harmonic transition-state theory on optB88-vdW//rev-vdW-DF2 gives the reaction Al(N(CH3)2)(CH3)* → Al(N(CH3)2)* + CH3* on Mo(321) (remark: the same calculation in rev-vdW-DF2 missed its lab check on barriers) a log10 of the forward rate constant in s⁻¹ (200 °C) of 10.4, a log10 of the forward rate constant in s⁻¹ (300 °C) of 10.7, a log10 of the forward rate constant in s⁻¹ (400 °C) of 10.9 and a log10 of the backward rate constant in s⁻¹ (300 °C, per site at unit coverages) of 5.5.
r2SCAN with semicore states predicts that an O atom (bonded to 2 In and 1 Ga at 1.90 to 2.12 Å) in InGaZnO4 in a low-density amorphous state at 4.75 g/cm³ (defect-free, melt-quenched sample 4) (remark: such values missed their lab check; a learned potential made the glass) has a quadrupole coupling C_Q of ¹⁷O of 5.67 MHz.
LC-ωPBE-D3(BJ)/SMD//B3LYP-D4 gives the aqueous cleavage of the Hf-O bond of Hf(OH)3-OZr(OH)3 (a cluster model of doped or mixed HfO2) by HCl (microsolvated by 3 additional H2O, c(preassociated etchant) = 1 mol/L, entering ligand first adds to the metal center) (remark: this method missed its lab check; the change with temperature is unreliable; the metal has fewer neighbors than in many solids, so may react far more easily than its film; the metal may hold too few waters; ωB97M-V's barriers on metals are below measured ones; forms with a further bridge, which can be much lower, were left out) a log10 of the Eyring rate per bond in s⁻¹ (80 °C, 1 mol/L of preassociated etchant) of 1.1.
RPBE//r2SCAN+rVV10 gives the etch step (*O)SiF3 + HCl(g) → *OH + SiClF3(g) (HCl breaking the last Si-O back bond) on α-cristobalite SiO2(101) with 4.9 single silanols per nm² (1.63 nm² cell) (remark: r2SCAN+rVV10 missed its lab check on barriers) an activation barrier (from the adsorbed state) of 1.30 eV, a transition-state energy (relative to the separated reactants) of 1.25 eV and a reverse barrier (from the adsorbed products) of 0.91 eV.
optB88-vdW//rev-vdW-DF2 predicts that CH3CH(CH3)NCHCHNC(CH2)CH3* dissociation to CH3CH(CH3)NCHCHNC(CH)CH3* + H* on the CoAl(110) surface exposing both Al and Co (remark: the same calculation in rev-vdW-DF2 missed its lab check; the program warned about an electronic state) has an activation barrier from the adsorbed reactant of 0.28 eV and an energy of the transition state relative to the gas-phase reactant of -3.49 eV.
RPBE//r2SCAN+rVV10 gives the reaction H(g) → H(surface) on rearranged form of bare C54-TiSi2(001), after adsorbing 5.1 H per nm² (1.57 nm² cell) (remark: not checked against measurements) a mean reaction energy (from zero up to this coverage) of -2.32 eV.
HSE06 predicts that Na replacing Hf (Na_{Hf}) in baddeleyite-type HfO2 (spin magnetic moments of 0 and 1 μB in charge states -1 and -2, respectively) (remark: one charge is never the lowest (negative U); from an extrapolated curve; such values missed their lab check) has a relaxation energy (charge -1, from the geometry of charge -2) of 3.09 eV.
HSE06 predicts that a substitutional Cl atom (Cl_{Si}) in diamond cubic Si (space group Fd-3m) (charge +2, spin 1/2, about C2v symmetry, nucleus: Si with 4 Si at 2.35 to 2.37 Å, 3.54 Å from the atom with the most spin, mean of 2 alike) (remark: the isotropic part lacks core polarization) has a principal ²⁹Si hyperfine value (smallest in size) of -13.7 MHz, a principal ²⁹Si hyperfine value (middle in size) of -15.0 MHz and a principal ²⁹Si hyperfine value (largest in size) of -17.3 MHz.
r2SCAN gives an added Ti atom in a-Ti42Si8N50 (starting positions at the largest voids, after relaxation, mean over sites) (remark: this method missed its lab check; a learned potential made the glass; single hops understate the barrier to diffusion) a barrier of the easiest single hop of 1.45 eV and a solution energy at the easiest hop's saddle (against bulk Ti) of -0.09 eV.
r2SCAN+rVV10 gives a surface O atom (bonded to H and 3 Al; donating an H bond to O; 0.1 Å below the adsorbate-free surface's top heavy atom) beside reacted hexafluoroacetylacetone (enol) (split into C5HF6O2 (on Al) and H (on O)) on bare α-Al2O3(0001) (coverage 0.73 per nm²) (remark: other products may be lower) a bond length O-H of 0.97 Å, a shortest bond length O-Al of 1.83 Å, a longest bond length O-Al of 2.03 Å and a hydrogen-bond length from H to its acceptor (donated to O) of 2.05 Å.
PBE0-D3(BJ) on r2SCAN+rVV10 geometries gives the reaction In-O + HF → In-F + H-O of one molecule with one In-O bond in amorphous In2O3 network (breaking one 2.08 Å bond, chosen for its low saddle-point energy, between an attacked In with 5 O ligands and a leaving O linking 3 In at 118° and 119° to the bond) (remark: a learned potential made the glass) a calculated gap of the cell at Γ (before the molecule comes) of 2.79 eV.
PW6B95-D3(BJ)//ωB97X-D3(BJ) gives Nb(CH3)3Cl2 + SiH4 → Nb(SiH3)(CH3)2Cl2 + CH4 (silylation, gas phase) (remark: not checked against measurements) an activation enthalpy at 298 K (from separated reactants, singlet path) of 97.2 kJ/mol.
transition-state theory on r2SCAN+rVV10 predicts that the reaction (O)2GaEt* + H2O → (O)2Ga(OH)* + C2H6 (co-reactant's ligand exchange; following O-H* + GaEt3 → O-GaEt2* + C2H6 and then O-H* + O-GaEt2* → (O)2GaEt* + C2H6; the grafted Ga is bonded to two O and two OH of the surface) on (010)-oriented β-Ga2O3 with a hydroxylated surface, 5.8 terminal and 5.8 bridge-bonded OH per nm² (A = 1.37 nm² per surface cell) (remark: this method missed its lab check on barriers; a higher saddle may lie on the way; the barrier may be largely the molecule's release from another site) has a log10 of the rate of crossing the barrier in s⁻¹ (from the gas at 1 Torr, per free site, 300 °C) of 0.2, a log10 of the rate of crossing the barrier in s⁻¹ (from the gas at 1 Torr, per free site, 400 °C) of 0.4, a log10 of the rate constant of crossing the barrier in s⁻¹ (from the adsorbed state, 100 °C) of -4.3, a log10 of the rate constant of crossing the barrier in s⁻¹ (from the adsorbed state, 200 °C) of -0.7, a log10 of the rate constant of crossing the barrier in s⁻¹ (from the adsorbed state, 300 °C) of 1.6 and a log10 of the rate constant of crossing the barrier in s⁻¹ (from the adsorbed state, 400 °C) of 3.3.
optB88-vdW//rev-vdW-DF2 predicts that CH3CH2NHCH3 on Rh(111) (remark: the same calculation in rev-vdW-DF2 missed its lab check) has an adsorption energy (negative if bound) of -1.49 eV and a formation energy (against CH4(g), NH3(g) and H2(g)) of 0.94 eV.
PBEsol on r2SCAN+rVV10 geometries predicts that the perovskite polymorph of BaSnO3 ((111) epitaxial film at a biaxial misfit strain of -2%, R-3m phase, pseudocubic axes chosen so that a ≤ b ≤ c) (remark: not checked against measurements) has a mean Born effective charge of Ba along a of 2.79 e, a mean Born effective charge of Ba along b of 2.79 e, a mean Born effective charge of Ba along c of 2.79 e, a mean Born effective charge of Sn along a of 4.41 e, a mean Born effective charge of Sn along b of 4.41 e and a mean Born effective charge of Sn along c of 4.41 e.
RPBE predicts that the palladium adatom on a (10-10)-oriented, Pd/Si-terminated surface of Fe2P-structure Pd2Si (bulk-truncated surface, most stable termination) (remark: the same calculation in r2SCAN missed its lab check on pure metals' adatoms; the crystal distorts easily, so it may depend on the cell) has a migration barrier (along [001]) of 0.71 eV and an activation energy of diffusion, formation plus migration (along [001], stoichiometric crystal at 300 °C) of 0.86 eV.